Calculated properties

1. TaCo5 [Cmmm], Hf substituting for Ta, 1 in 6: r2SCAN+rVV10 electronic density of states near the Fermi level (within about 0.4 eV) 0.704 states/eV per atom, spin polarization near the Fermi level -55.92 %, net magnetic moment of the simulation cell (spin only) 38.99 μ_B, maximum atom-resolved spin moment 1.760 μ_B
2. KTiPSe5 [C2/m], (001) surface, 13.1 Å film: HSE06 nearest-neighbor distance averaged over all atoms 2.397 Å, height difference between the highest and lowest nuclei in the film 11.28 Å, minimum interatomic distance 2.136 Å
3. Mn5Ta4Ti [P4/mmm, No. 123]: PET-OMat-S (machine-learned potential) elastic constant C44 72.10 GPa, isotropic Poisson ratio (VRH) 0.306, polycrystalline longitudinal sound velocity 5.272 km s⁻¹, polycrystalline transverse sound velocity 2.789 km s⁻¹, θ_D^el 383.8 K
4. SiSTe [P21/c, No. 14], isolated sheet, 1 layer thick: r2SCAN+D3(BJ) ΔH_f -0.4 eV atom⁻¹
5. Ga2Ti6C [P-62m, No. 189], point defect Nb_Ti (14-fold site), 1 out of 18: LDA electronic density of states near the Fermi level (within about 0.4 eV) 0.911 states/eV per atom
6. SnNi2Nb, film with its surfaces parallel to the (110) planes, with a thickness of about 11 Å: HSE06 electronic density of states near the Fermi level (within about 0.2 eV) 0.363 states/eV per atom
7. AgSnBi [I4mm], (100) surface, 8.4 Å film: HSE06 (remark: doubtful: it includes the strain energy of another functional's geometry) surface formation energy 0.5 J m-2
8. Ag3Pt [I4/mmm, No. 139], point defect Cu_Ag (site 1 of 2), 1 out of 24: r2SCAN electronic density of states near the Fermi level (within about 0.4 eV) 0.270 states/eV per atom
9. Fe2Co3Pt2Ni [C2], Ag substituting for Ni, 1 in 4: EV93 electronic density of states near the Fermi level (within about 0.4 eV) 0.853 states/eV per atom, spin polarization near the Fermi level -58.94 %, net magnetic moment of the simulation cell (spin only) 48.31 μ_B, maximum atom-resolved spin moment 2.920 μ_B
10. GaRh3Sc2(10-10) slab [P-3m1, No. 164], 3.8 Å thick: r2SCAN surface formation energy 2.0 J m-2
11. PdPtMg4Ge2(11-20) slab [P-6m2, No. 187], 6.6 Å thick: r2SCAN electronic density of states near the Fermi level (within about 0.2 eV) 0.422 states/eV per atom
12. Ti2Sc3N4 [C2/m, No. 12]: PBEsol electronic density of states near the Fermi level (within about 0.4 eV) 0.385 states/eV per atom
13. AlAuS2 [C2/c, No. 15], point defect Hg_Al, 25% Hg doping: TASK calculated maximum gap around the Fermi energy 1.299 eV, calculated E_gap (HOMO-LUMO) 0.000 eV
14. Bi3PS3 [P21/m], (010) surface, 8.1 Å film: PBEsol+D3(BJ) E_vac − E_VBM 5.0 eV
15. Ga2Zn2Y [P4/nmm, No. 129], neutral point defect Ga_Zn (4-fold site), 30-atom host supercell: PBEsol electronic density of states near the Fermi level (within about 0.4 eV) 0.243 states/eV per atom
16. Pd6InBi2 [P-62m]: HSE06 calculated band gap 0.0 eV